First-principles data

- BaGa2GeS6 in C2/c: r²SCAN+rVV10 quadrupole coupling size (Ga) 18.7 MHz, highest NQR line (Ga) 9.93 MHz, field gradient Vzz (Ge) -3.54 ×10²¹ V/m², field gradient's asymmetry (Ge) 0.85, quadrupole coupling size (Ge) 16.8 MHz, highest NQR line (Ge) 2.62 MHz